DFT results

Σ9 (221)[1-10] symmetric tilt grain boundary in fcc Cu, elongated normal to the grain boundary at 0 K with transverse dimensions constrained, 80-site bicrystal of least width 5.1 Å, boundaries separated by 12 Å, 450 eV plane-wave cutoff, strain based on the clean bicrystal's length, positive values tensile by PBEsol -> normal stress (at 0% strain) 0.0 GPa, normal stress (at 3% strain) 6.1 GPa, normal stress (at 6% strain) 10.5 GPa, normal stress (at 9% strain) 14.0 GPa, normal stress (at 12% strain) 16.6 GPa, normal stress (at 12.75% strain) 12.5 GPa